Computed values

| crystal | symmetry | system | functional | remark | result | experimental value |
|---|---|---|---|---|---|---|
| Al2Zr5C3 | R-3m, #166 | neutral vacancy on the zirconium sublattice (V(Zr)) (site 1 of 3), 30-atom supercell, referenced to the pure elements | PET-OMat-S (machine-learned potential) | - | formation energy 7.09 eV | - |
| VTaO5(010) surface | P21/m, #11 | 9.3 Å slab | DFT-r2SCAN | - | ionization energy 6.67 eV | - |
| alpha-B | R-3m | neutral B vacancy (7-fold site), 48-atom cell, from the pure elements | PET-OMAD-S (machine-learned potential) | - | formation energy 3.01 eV | - |
| InGaSSe | R3m | sheet, 1 layer | PBE+D3 | doubtful | electron affinity 4.01 eV | - |
| Ge4SnSiN8 | R3m, #160 | - | vdW-DF-C09 | - | volume 10.5 Å³/atom | - |
| MoB4 | Immm, #71 | neutral vacancy on the boron sublattice (V(B)), 25-atom cell, B-rich growth conditions | DFT (LDA) | doubtful: it includes the strain energy of another functional's geometry | formation energy 2.81 eV | - |
| Al2AsP | Cm | - | GFN1-xTB (tight binding) | - | bulk modulus 68 GPa | - |
| MoYSe3 | P3m1, #156 | nanosheet, 2L | PBE+D3(BJ) | - | net magnetic moment 0.25 μB/atom | - |
| Sn3S2Se4 | C2/m, #12 | nanosheet, layer number N = 1 | PBE+D3(BJ) | - | cleavage energy 0.34 J/m2 | - |
| cubic GaAs(110) surface | - | 10.1 Å slab | DFT-PBEsol | - | surface energy 0.69 J/m2 | surface energy = 0.73 J/m² (single crystal, (110) face, indentation bend fracture) |
| Li3AlGa2S3Se3 | Cm | - | DFT-r2SCAN | - | shortest distance between two atoms 2.449 Å | - |
| SnPbO2 | P4/nmm, #129 | nanosheet, 2L | revPBE+D3(BJ) | - | electron affinity 3.51 eV | - |
| ordered Ta0.5Nb0.5P | C2, #5 | - | DFT-PBEsol | - | lattice constant a 4.689 Å; lattice constant b 11.28 Å; lattice constant c 3.310 Å; density 8.995 g/cm³; mean distance to the nearest neighbour 2.513 Å; mean distance from P to its 6 nearest neighbours 2.519 Å | - |
| GaIn5Se6 | Cm, #8 | - | HSE06@PBE | - | calculated band gap 0.92 eV | - |
| C54 TiSi2(110) surface | Fddd, #70 | 8.2 Å slab | vdW-DF-C09 | - | density of states within about 0.2 eV of the Fermi level 0.552 states/eV per atom | - |
| Nb2TaC3 | P2/m, #10 | - | DFT-r2SCAN | - | lattice constant a 5.487 Å; lattice constant b 3.162 Å; lattice constant c 7.750 Å | - |
| Mg2SO(110) surface | P4/mmm, #123 | 19.4 Å slab | PBE0@PBE | - | ionization energy 6.97 eV | - |
| YInN2 | P4/mmm | neutral N vacancy (next to 2 In and 4 Y), 32-atom cell, from the pure elements | PET-MAD-S 1.6 (machine-learned potential) | - | formation energy 2.22 eV | - |
| Zn4S3Se | P3m1 | neutral Se vacancy, 32-atom cell, from the pure elements | DFT-PBEsol | - | formation energy 3.30 eV | - |
| MgI2 | - | sheet | DFT (LDA) | - | ionization energy 6.40 eV | - |
| TiVMo2O8 | P-1 | - | BLYP | - | net magnetic moment 0.07 μB/atom | - |
| CdZn3S2Se2 | Pm, #6 | - | DFT-PBE | - | hole mass (harmonic mean over directions) 0.272 m_e; shear modulus (Hill average) 24.66 GPa; Young's modulus (Hill average) 64.78 GPa; highest zone-centre vibration of the computed cell 277.2 cm⁻¹; energy of mixing from Zn2SSe and Cd2SSe in the R3m structure 31.82 meV/atom; Poisson's ratio (Hill average) 0.313 | - |
| PVO4(100) surface | I-4, #82 | 10.5 Å slab | WC | - | electron affinity 6.14 eV | - |
| Mo2S2SeTe | Cm | - | HSE06@PBE | - | calculated smallest direct gap 1.780 eV | - |